Calculated properties

crystal, symmetry, system, theory, remark, result
Ni₃Si, Pm3̄m, Be substitutional on Si, r2SCAN meta-GGA, not checked against measurements, solution energy (against bulk Be and bulk Si) 1.14 eV
amorphous TiSi2O6, -, one Ar atom, rev-vdW-DF2 on r²SCAN+rVV10 geometries, not checked against measurements; a learned potential made the glass, "barrier to permeation (highest point of the easiest path through the glass, relative to the free gas, median over 5 cells) 1.41 eV"
clean (101)-oriented anatase-type TiO₂ surface, -, "surface Ti atom (bonded to 5 O, and to F of the adsorbate; 0.8 Å below the adsorbate-free surface's top heavy atom) beside reacted SiF4 (split into F3Si (on O and Ti) and F (on Ti)), surface concentration Γ = 0.86 nm⁻²", PBEsol ΔSCF on r²SCAN+rVV10 geometries, "its lab check passed, but had no case like this; other products may be lower; less sure for a transition metal in a compound", core-level Ti 2p3/2 binding-energy shift (relative to the substrate's own line) -0.06 eV
Si₃N₄ on (001)-oriented Si, -, N atom (bonded to 2 Si at 1.63 to 1.65 Å with an angle of 133°; 2.9 Å from the defect's centre; 0.3 Å into the amorphous Si3N4 from the interface) at interstitial H (charge +1; 2.2 Å into the Si from the interface) in a stack, r²SCAN ΔSCF on HSE06 geometries, atoms' shifts narrowly missed their lab check; one small model of the interface, core-level N 1s binding-energy shift (relative to the mean line inside the amorphous Si3N4 without the defect) -1.47 eV
GaInZnO₄, R3m, "As substitutional on O, direction-averaged, 1×10²⁰ cm⁻³ neutral defects on Ga1Zn3-coordinated oxygen sites of the ordered structure, 1 unpaired spin each", r²SCAN + T-matrix and Boltzmann transport, "this method missed its lab check; leaves out scattering by the defect's spin or reorientation; the real, disordered material conducts heat much less well; probably a little high, from the phonon mesh", reduction of the lattice thermal conductivity at 300 K 43 %; added thermal resistivity at 300 K 31 m K/kW
amorphous Ga-Zn-O with Ga:Zn = 5:1, -, "Ga atom (with a share of the trapped electrons; neighbours O at 1.87, 1.97 and 2.02 Å; nearest metal Ga at 2.54 Å; 1.78 Å from the defect) at an O vacancy holding one H (charge -1; as H on metal; the missing O was bonded to 2 Ga and 1 Zn; nearest metals Ga at 1.4 Å, Ga at 1.8 Å, Zn at 2.8 Å, Ga at 3.2 Å and Ga at 3.3 Å)", HSE06 on r²SCAN geometries, "such values missed their lab check; a learned potential made the glass; metals trap two of the electrons; the sign means little, as η is near 1", quadrupole coupling C_Q of ⁷¹Ga -24.9 MHz; field-gradient asymmetry η 0.89
cubic BN (F-43m) with C on 1.56% of the N sites (1.3×10²¹ cm⁻³), -, "periodic array of neutral dopants, at the undoped r2SCAN lattice, site symmetry 3m, no spin-orbit coupling", LAK on r²SCAN geometries, "not checked against measurements; another form is close in energy, and other methods may prefer it", shift of the valence band edge on doping (aligned at the host's cores) 0.097 eV; spectral weight kept by the valence band edge 79 %; share of the valence band edge on C 6.4 %; spin splitting of the valence band edge (minority minus majority) -0.104 eV; shift of the conduction band edge on doping (aligned at the host's cores) 0.039 eV; spectral weight kept by the conduction band edge 100 %
monoclinic HfO₂, P2₁/c, "Nb substitutional on Hf neighboring an Al substitutional on Hf, lowest-energy configuration for each charge state", HSE06 hybrid DFT, the pair may not be bound; the supercell may bias an open shell's anisotropy; its two charges lie on unlike sites or axes; not checked against measurements, transition level above the valence band top at a hydrostatic volume change of -1.5% (-1/-2) 4.782 eV; transition level above the valence band top at a hydrostatic volume change of +1.5% (-1/-2) 4.629 eV; transition level above the valence band top at -2% biaxial strain in the (001) plane (-1/-2) 4.931 eV; transition level above the valence band top at +2% biaxial strain in the (001) plane (-1/-2) 4.506 eV; transition level above the valence band top at -1% strain under uniaxial stress along [100] (-1/-2) 4.771 eV; transition level above the valence band top at +1% strain under uniaxial stress along [100] (-1/-2) 4.624 eV